{"compound": "amorphous phase of In-Ga-Zn-O with 2:1:2 cation stoichiometry", "system": "In atom (with a share of the trapped electrons; neighbours O at 2.09, 2.16, 2.26 and 2.30 Å; nearest metal Ga at 2.59 Å; 3.62 Å from the defect) at an O vacancy holding one H (charge -1; as H on metal; the missing O was bonded to 2 Ga and 1 Zn; nearest metals Zn at 1.7 Å, Ga at 1.8 Å, Ga at 2.6 Å, Zn at 2.9 Å and In at 3.2 Å)", "method": "LAK ΔSCF on r²SCAN geometries", "remark": "not checked against measurements; a learned potential made the glass; it may ionize in a larger cell; metals trap two of the electrons, and in HSE06 such forms are almost never as stable as charge +1; includes a lasting rearrangement of the glass; without the cell's charged background, about 0.2 eV higher per unit of positive charge", "indium 3d core-level binding energy minus its mean value in the film without defects [eV]": -0.29}
{"compound": "the reaction SiIN(C(CH3)(NCH(CH3)2))(CH(CH3)2)* → iPr-amd* + SiI* on Ni-terminated δ-Ni2Si(100) (axes b < a < c)", "system": "iPr-amd: N,N'-diisopropylacetamidinate", "method": "rev-vdW-DF2", "remark": "not checked against measurements; a bond is so stretched that an adsorbate may be little more than its pieces", "reaction energy E_rxn, non-interacting separate adsorbates [eV]": 0.01}
{"compound": "otherwise H-covered Si(001) with a (2×1) reconstruction", "system": "reaction SbH3(g) → SbH2* + H* (dissociative adsorption) at the two atoms of one dimer (bare Ge and bare Ge), surface cell area 2.36 nm²", "method": "RPBE//r²SCAN+rVV10", "remark": "not checked against measurements", "reactant adsorption energy (negative if bound) [eV]": -0.20, "E(product) − E(separated reactants) [eV]": -1.48}
{"compound": "tetragonal Ga4Ba", "space_group": "I4/mmm", "system": "r²SCAN geometry", "method": "LAK + Boltzmann transport with a constant mean free path", "remark": "the same calculation in r2SCAN missed its lab check; the mean Hall coefficient's sign depends on the scattering that is assumed", "ordinary low-field Hall coefficient RH for B ∥ a at 295 K (negative for electrons) [×10⁻¹⁰ m³/C]": 0.754, "RH (ordinary, B → 0, B ∥ c, T = 295 K, negative if electron-like) [×10⁻¹⁰ m³/C]": -2.80, "low-field ordinary Hall constant at 295 K, averaged over field directions (positive if hole-like) [×10⁻¹⁰ m³/C]": -0.431}
{"compound": "InGaZnO4 with an amorphous structure", "system": "Ga atom (bonded to 4 O; 2.61 Å from the defect) at interstitial H (charge +1; as a hydroxyl; nearest metals Zn at 2.3 Å, In at 2.5 Å, Zn at 2.6 Å, Ga at 2.6 Å and Zn at 2.8 Å)", "method": "HSE06 on r²SCAN geometries", "remark": "such values missed their lab check; a learned potential made the glass", "⁷¹Ga quadrupole coupling constant (C_Q) [MHz]": 19.1}
{"compound": "alpha-germanium", "system": "P(Ge)–As(Ge) pair, using measured cell parameters, net charge 0", "method": "r2SCAN", "remark": "such values missed their lab check; one k-point can split like atoms by about 0.3 eV", "initial-state Ge 2p core-level shift (CLS) in binding energy vs. pristine bulk, mean over 3 atoms 2.6 Å from the defect centre [eV]": 0.11, "initial-state Ge 2p core-level shift (CLS) in binding energy vs. pristine bulk, mean over 3 atoms 3.7 Å from the defect centre [eV]": 0.15, "initial-state Ge 2p core-level shift (CLS) in binding energy vs. pristine bulk, mean over 3 atoms 4.4 Å from the defect centre [eV]": -0.14, "initial-state Ge 2p core-level shift (CLS) in binding energy vs. pristine bulk, mean over 2 atoms 4.5 Å from the defect centre [eV]": 0.03, "initial-state Ge 2p core-level shift (CLS) in binding energy vs. pristine bulk, mean over 3 atoms 5.0 Å from the defect centre [eV]": -0.04}
{"compound": "4H-SiC", "space_group": "P63mc", "system": "Cl on C's site next to N on C's site, 4H polytype, charge +2, on the C site with 4 Si at 1.88 to 1.90 Å, atom: Si with 1 N at 1.78 Å, 2 C at 1.89 Å and 1 Si at 2.33 Å, 1.8 Å from the defect", "method": "r2SCAN", "QTAIM atomic charge of Si in the ground state [e]": 1.95, "shift in the QTAIM atomic charge of Si from its value in the defect-free crystal [e]": -0.79}
{"compound": "orthorhombic ReBiO4", "space_group": "Cmcm", "system": "r²SCAN geometry, a < c < b setting", "method": "PBEsol + Boltzmann transport with a constant mean free path", "remark": "the same calculation in r2SCAN missed its lab check; the mean Hall coefficient's sign depends on the scattering that is assumed; so anisotropic that a polycrystal's value can lie far from the mean; numerically unsure, as it hardly conducts in one direction", "ordinary low-field Hall coefficient RH for B ∥ a at 295 K (negative for electrons) [×10⁻¹⁰ m³/C]": -5.43, "ordinary Hall coefficient R0 at 295 K in a weak field parallel to b (negative for electron-like carriers) [×10⁻¹⁰ m³/C]": -0.202, "RH (ordinary, B → 0, B ∥ c, T = 295 K, negative if electron-like) [×10⁻¹⁰ m³/C]": -3.42, "low-field ordinary Hall constant at 295 K, averaged over field directions (positive if hole-like) [×10⁻¹⁰ m³/C]": -3.02}
{"compound": "amorphous phase of In-Ga-Zn-O with 1:1:2 cation stoichiometry", "system": "Ga atom (with a share of the trapped electrons; neighbours O at 1.86, 1.92 and 1.96 Å; nearest metal Zn at 2.57 Å; 1.54 Å from the defect) at an O vacancy (charge 0; the missing O was bonded to 1 Ga and 2 Zn; nearest metals Ga at 1.5 Å, Zn at 1.6 Å, Zn at 2.0 Å, Zn at 3.5 Å and Zn at 3.6 Å)", "method": "LAK ΔSCF on r²SCAN geometries", "remark": "not checked against measurements; a learned potential made the glass", "gallium 2p core-level binding energy minus its mean value in the film without defects [eV]": -0.23}
{"compound": "gas-phase dissociation AlCl3(PMe3)⁺ → AlCl3⁺ + PMe3", "method": "ωB97M-V//ωB97X-D3(BJ)", "remark": "not checked against measurements", "dissociation energy D_0 [eV]": 3.81}
{"compound": "clean NiAl(110) slab", "system": "O atom (in CO; bonded to C) of reacted W(CO)6 (split into C5O5W (on Al and Ni) and CO (on Ni)), adsorbed at a surface density of 1.08 × 10¹⁴ per cm²", "method": "PBEsol ΔSCF on r²SCAN+rVV10 geometries", "remark": "its lab check passed, but had no case like this; other products may be lower", "EB(O 1s) (EF = 0, calibrated to one experimental line) [eV]": 532.37}
{"compound": "α-quartz SiO2(0001) surface with a geminal silanol density of 9.7 nm⁻²", "system": "ordered monolayer of the aminosilane C16H21NSi (O-H* + R-SiMe2(NMe2) → O-SiMe2R* + HNMe2, R = biphenyl-4-yl), packing density 1.95 molecules/nm², 2 per supercell", "method": "r²SCAN+rVV10 on rev-vdW-DF2 geometries", "remark": "this kind of calculation missed its lab check; such changes were mostly too negative", "work function change upon coating (vacuum level shift, no band bending) [eV]": -0.79}
{"compound": "reaction cod* + O* → cyclo[CH2CH2CHCHCH2CHCHCH]* + OH* on Rh(111)", "system": "cod: 1,5-cyclooctadiene", "method": "harmonic transition-state theory on rev-vdW-DF2", "remark": "this method missed its lab check on barriers", "log10 of the forward rate constant in s⁻¹ at 200 °C, per site at unit coverages": 3.6, "log10 of the forward rate constant in s⁻¹ at 300 °C, per site at unit coverages": 5.3, "log10 of the forward rate constant in s⁻¹ at 400 °C, per site at unit coverages": 6.5, "log10 of the reverse rate constant in s⁻¹ at 300 °C, per site at unit coverages": 1.7}
{"compound": "amorphous phase of In-Ga-Zn-O with 10:1:1 cation stoichiometry", "system": "In atom (bonded to 5 O; 3.64 Å from the defect) at interstitial H (charge -1; as a hydroxyl; nearest metals In at 2.6 Å, Ga at 2.6 Å, Ga at 2.8 Å, In at 2.8 Å and In at 3.1 Å)", "method": "r2SCAN", "remark": "not checked against measurements; a learned potential made the glass; it may ionize in a larger cell; metals trap two of the electrons, and in HSE06 such forms are almost never as stable as charge +1; includes a lasting rearrangement of the glass; without the cell's charged background, about 0.2 eV higher per unit of positive charge; with the core hole its sign may differ", "In 1s binding energy shift in the initial-state approximation, relative to the In mean in the pristine film [eV]": 0.52, "initial-state ΔBE(In 1s) vs. the same atom without the defect [eV]": 0.31}
{"compound": "the gas-phase dissociative ionization e⁻ + Sb(SH)2 → Sb(SH) + SH⁺ + 2 e⁻", "method": "ωB97M-V//ωB97X-D3(BJ)", "remark": "not checked against measurements", "Eth (thermochemical, 0 K) [eV]": 12.83}
{"compound": "dissociative electron attachment to gas-phase MgF2 yielding F⁻ and MgF", "method": "B2GP-PLYP-D3(BJ)//ωB97X-D3(BJ)", "remark": "not checked against measurements", "Eth (thermochemical, 0 K) [eV]": 2.57}
{"compound": "reaction SiH2ClI⁺(g) → SiH2Cl(g) + I⁺(g)", "method": "ωB97M-V//ωB97X-D3(BJ)", "remark": "not checked against measurements", "dissociation energy D_0 [eV]": 3.81}
{"compound": "the reaction IrF* → Ir* + F* on Ir(111) precovered with 3.9 C per nm²", "system": "1.03 nm² cell", "method": "harmonic transition-state theory on r²SCAN+rVV10//rev-vdW-DF2", "remark": "the same calculation in rev-vdW-DF2 missed its lab check on clean surfaces' barriers; the saddle has no imaginary mode on a rigid slab; the layer rearranges into a higher form than its reference, and a lower one may exist; the search may have missed a lower arrangement of the layer", "log10 of the forward rate constant in s⁻¹ at 200 °C": -6.7, "log10 of the forward rate constant in s⁻¹ at 300 °C": -3.4, "log10 of the forward rate constant in s⁻¹ at 400 °C": -1.1, "log10 of the reverse rate constant in s⁻¹ at 300 °C, per site at unit coverages": 9.0}
{"compound": "substrate-free Hf0.5Zr0.5O2 film with a thickness of 4 cation layers, cut parallel to the (101) plane of the polar Pca21 crystal", "system": "polar c axis, alternating Hf/Zr planes, 1 × (F⁻ added to the positive face, O → F on the negative face) per 37 Å² surface cell", "method": "r²SCAN+rVV10", "remark": "not checked against measurements", "mean bond length of F bound to 1 cation (at the polarization's positive face) [Å]": 1.94, "mean Bader charge of F bound to 1 cation (at the polarization's positive face) [e]": -0.73, "average metal–oxygen bond distance for O bonded to 3 cations at the positively poled surface [Å]": 2.14, "mean QTAIM charge of O with 3 nearest-neighbour cations at the polarisation's positive face [e]": -1.30}
{"compound": "two-atom system of uncharged Na and Ta in free space", "system": "lowest-lying state found, measured from the free-atom dissociation limit", "method": "scalar-relativistic PBE0", "remark": "not checked against measurements; lacks spin-orbit coupling, which matters here", "V(r = 1.5 Å) [eV]": 12.23, "V(r = 1.6 Å) [eV]": 8.410, "V(r = 1.8 Å) [eV]": 4.179, "V(r = 2 Å) [eV]": 2.076, "V(r = 2.2 Å) [eV]": 0.723, "V(r = 2.4 Å) [eV]": -0.063}
{"compound": "gas-phase dissociative electron attachment e⁻ + TiCp(OH)2 → TiCp(OH) + OH⁻", "method": "r²SCAN-D4//ωB97X-D3(BJ)", "remark": "not checked against measurements", "Eth (thermochemical, 0 K) [eV]": 3.29}
{"compound": "D022 HfGa3", "space_group": "I4/mmm", "system": "(001) top surface, current along [100], single crystal with fully diffuse surfaces", "method": "r²SCAN + a Boltzmann size-effect model", "remark": "not checked against measurements; its bulk resistivity comes from a calculation that missed its lab check", "thin-film resistivity at 295 K and 5 nm thickness [μΩ·cm]": 21.3, "thin-film resistivity at 295 K and 10 nm thickness [μΩ·cm]": 16.5, "thin-film resistivity at 295 K and 20 nm thickness [μΩ·cm]": 13.8}
{"compound": "diamond cubic elemental silicon", "system": "F(i)–Zn(Si) pair, charge +1, C1 symmetry, local vibrational mode: the only one, mainly a stretch of Si-F", "method": "HSE06 at r²SCAN's lattice", "harmonic frequency calculated in the 64-atom host supercell with one k-point [1/cm]": 766}
{"compound": "corundum (aluminium oxide)", "system": "Au(Al) center, direction-averaged, defect charge +2, carrier-phonon scattering not included", "method": "HSE06 (partly with r²SCAN force constants) + T-matrix and Boltzmann transport", "remark": "the same calculation in r2SCAN missed its lab check on dopants that give free carriers; the defect's scattering is probably a little low; may not be converged in the phonon mesh", "lattice heat conductivity for 1 × 10¹⁷ defects per cubic centimetre at 300 K [W m-1 K-1]": 37.3, "lattice thermal conductivity at 300 K for a defect concentration of 1 × 10¹⁸ cm⁻³ [W m-1 K-1]": 37.0, "κph (T = 300 K, n_def = 1 × 10¹⁹ cm⁻³) [W m-1 K-1]": 34.4, "κ_latt(300 K) at a defect concentration of 1×10²⁰ cm⁻³ [W m-1 K-1]": 23.8, "phonon heat conductivity for 1 × 10²¹ defects per cubic centimeter at 300 K [W m-1 K-1]": 9.86}
{"compound": "substrate-free ZrO2 film with a thickness of 6 cation layers, cut parallel to the (001) plane of the polar Pca21 crystal", "system": "polar axis along c, 1×2 supercell (53 Å²) with 2 OH⁻ adsorbed on the positive surface and 2 H⁺ on the negative surface, 2 Al substituting for Zr and 1 oxygen vacancy, dopants in the outermost cation layer of the negative polar surface", "method": "r²SCAN on r²SCAN+rVV10 geometries", "remark": "not checked against measurements; includes a lasting rearrangement of the host; sensitive to the arrangement of H", "dopant-induced shift in the vacuum-level step ΔE_vac (P+ surface minus P− surface) [eV]": -1.02}
{"compound": "the reaction MoHCp(CO)3(g) + 5 H2O(g) → Mo(s) + 8 CO(g) + 8 H2(g)", "method": "r²SCAN+rVV10//rev-vdW-DF2", "remark": "this method missed its lab check, putting depositions too far uphill", "electronic energy change of the reaction, ΔE [eV]": 11.66, "Gibbs free energy of reaction at 200 °C and 1 bar partial pressure of each gas [eV]": 3.46, "Gibbs free energy of reaction at 300 °C and 1 bar partial pressure of each gas [eV]": 2.12, "Gibbs free energy of reaction at 400 °C and 1 bar partial pressure of each gas [eV]": 0.77}
{"compound": "Li2Ca", "space_group": "Fd-3m", "system": "r2SCAN structure", "method": "PBEsol + Boltzmann transport with a constant mean free path", "remark": "not checked against measurements", "[ρ(B) − ρ(0)]/ρ(0) (orbital, B ⊥ J, mean of three axes, Bλ = 100 T nm) [%]": 4.0, "[ρ(B) − ρ(0)]/ρ(0) (orbital, B ⊥ J, mean of three axes, Bλ = 1000 T nm) [%]": 69, "orbital Δρ/ρ (B ∥ I, three-axis average, Bℓ = 100 T nm) [%]": 2.3, "orbital Δρ/ρ (B ∥ I, three-axis average, Bℓ = 1000 T nm) [%]": 34}
{"compound": "near-interface Si dangling-bond defect backed by one N and two C at nitrided SiO₂ on 4H-SiC(112̄0)", "system": "0.6 Å into the 4H-SiC from interface 2, total charge 0, reaction: Si• + H2O → Si-OH + H", "method": "LC-ωPBE + transition-state theory with a kT/h prefactor", "remark": "one path at one site in one model; the bonds that change differ from those named; an end point may not be fully relaxed; the path dips below its start; the reactants have a lower arrangement; not checked against measurements", "log10(k_forward [s⁻¹]), ZPE included, at 125 °C": 2.6, "log10(k_forward [s⁻¹]), ZPE included, at 400 °C": 7.0}
{"compound": "vacancy-compensated Mg-doped Pca2₁ ZrO2, Mg on 3.12% of cation sites and vacancies on 1.56% of O sites", "system": "lattice-matched to the polar phase's (111) plane under 0% biaxial strain, own minimum-energy orientation, cation disorder from a single Zr31MgO63 SQS", "method": "r²SCAN+rVV10", "average Bader charge of Mg [e]": 1.77, "average Bader charge of Zr [e]": 2.69, "average Bader charge of O [e]": -1.35}
{"compound": "amorphous phase of In-Ga-Zn-O with 1:1:4 cation stoichiometry", "system": "Zn atom (bonded to 4 O at 1.90 to 2.07 Å), pristine, quenched model 4", "method": "r²SCAN with semicore states", "remark": "such values missed their lab check; a learned potential made the glass", "⁶⁷Zn C_Q [MHz]": -25.2}
{"compound": "B-doped wurtzite GaN with B on 8.33% of cation sites", "system": "(0001) thin film under +2% biaxial strain, one quasirandom Ga44B4N48 supercell, monodomain state", "method": "r2SCAN", "remark": "not checked against measurements", "elastic stiffness constant C11 [GPa]": 340, "elastic stiffness constant C12 [GPa]": 104, "elastic stiffness constant C13 [GPa]": 92, "elastic stiffness constant C33 [GPa]": 377, "elastic stiffness constant C44 [GPa]": 106}
{"compound": "neutral Sn atom interacting with a second neutral Sn atom in vacuum", "system": "lowest-lying state found, measured from the free-atom dissociation limit", "method": "scalar-relativistic r²SCAN", "remark": "not checked against measurements", "V(r = 0.35 Å) [eV]": 9284.5, "V(r = 0.4 Å) [eV]": 6461.6, "V(r = 0.45 Å) [eV]": 4698.7, "V(r = 0.5 Å) [eV]": 3497.0, "V(r = 0.6 Å) [eV]": 1988.2, "V(r = 0.7 Å) [eV]": 1153.8}